Computed values

According to r2SCAN's bands fitted to HSE06's (with spin-orbit coupling), KNa2Cu3Sb2 [R-3m] (temperature: 600, bands: hse06, doping: 20) has a HSE06+SOC band gap of the bands used (negative for band overlap) of 1.03 eV.
According to r2SCAN's bands fitted to HSE06's (with spin-orbit coupling), Sr2AlVO6 [Fm-3m] (temperature: 600, bands: hse06, doping: 21) has a HSE06+SOC band gap of the bands used (negative for band overlap) of 2.57 eV.
According to r2SCAN's bands fitted to HSE06's (with spin-orbit coupling), Au3TaTe4 [P-43m] (temperature: 300, bands: hse06, doping: 19) has a HSE06+SOC band gap of the bands used (negative for band overlap) of 1.68 eV.
At the r2SCAN's bands fitted to HSE06's (with spin-orbit coupling) level, cubic double perovskite Ba2MgWO6 (temperature: 600, bands: hse06, doping: 21) shows a HSE06+SOC band gap of the bands used (negative for band overlap) of 4.32 eV.
According to r2SCAN's bands fitted to HSE06's (with spin-orbit coupling), Ca2PtH4 [I4/mmm] (temperature: 600, bands: hse06, doping: 20) has a HSE06+SOC band gap of the bands used (negative for band overlap) of 0.23 eV.
According to r2SCAN's bands fitted to HSE06's (with spin-orbit coupling), Ca2AlVO6 [P21/c] (temperature: 600, bands: hse06, doping: 21) has a HSE06+SOC band gap of the bands used (negative for band overlap) of 3.03 eV.
According to r2SCAN's bands fitted to HSE06's (with spin-orbit coupling), RbKCu2H4 [C2] (temperature: 600, bands: hse06, doping: 21) has a HSE06+SOC band gap of the bands used (negative for band overlap) of 2.47 eV.
At the r2SCAN's bands fitted to HSE06's (with spin-orbit coupling) level, LiLuTe2 [P-3m1] (temperature: 600, bands: hse06, doping: 20) shows a HSE06+SOC band gap of the bands used (negative for band overlap) of 1.29 eV.
According to r2SCAN's bands fitted to HSE06's (with spin-orbit coupling), ZrCl4 [Cmmm] (temperature: 600, bands: hse06, doping: 20) has a HSE06+SOC band gap of the bands used (negative for band overlap) of 3.25 eV.
At the r2SCAN's bands fitted to HSE06's (with spin-orbit coupling) level, BaCdTe2 [Pnma] (temperature: 300, bands: hse06, doping: 19) shows a HSE06+SOC band gap of the bands used (negative for band overlap) of 1.75 eV.
At the r2SCAN's bands fitted to HSE06's (with spin-orbit coupling) level, Mg3NbON3 [Pm-3m] (temperature: 600, bands: hse06, doping: 21) shows a HSE06+SOC band gap of the bands used (negative for band overlap) of 0.77 eV.
According to r2SCAN's bands fitted to HSE06's (with spin-orbit coupling), Tl2Pd3S4 [Fmmm] has a HSE06+SOC band gap of the bands used (negative for band overlap) of 1.24 eV.
At the r2SCAN's bands fitted to HSE06's (with spin-orbit coupling) level, Li4SrP2 [P63/mmc] (temperature: 600, bands: hse06, doping: 20) shows a HSE06+SOC band gap of the bands used (negative for band overlap) of 1.58 eV.
According to r2SCAN's bands fitted to HSE06's (with spin-orbit coupling), Mg2RuH4 [Cmcm] (temperature: 600, bands: hse06, doping: 21) has a HSE06+SOC band gap of the bands used (negative for band overlap) of 1.62 eV.
At the r2SCAN's bands fitted to HSE06's (with spin-orbit coupling) level, Ba2AlNbO6 [P-3m1] (temperature: 600, bands: hse06, doping: 21) shows a HSE06+SOC band gap of the bands used (negative for band overlap) of 4.27 eV.
At the r2SCAN's bands fitted to HSE06's (with spin-orbit coupling) level, KTaTe2 [P63/mmc] (temperature: 600, bands: hse06, doping: 20) shows a HSE06+SOC band gap of the bands used (negative for band overlap) of 0.74 eV.
At the r2SCAN's bands fitted to HSE06's (with spin-orbit coupling) level, AgScTe2 [R-3m] (temperature: 600, bands: hse06, doping: 19) shows a HSE06+SOC band gap of the bands used (negative for band overlap) of 0.73 eV.
According to r2SCAN's bands fitted to HSE06's (with spin-orbit coupling), Li2MgH4 [Fd-3m] (temperature: 600, bands: hse06, doping: 21) has a HSE06+SOC band gap of the bands used (negative for band overlap) of 4.94 eV.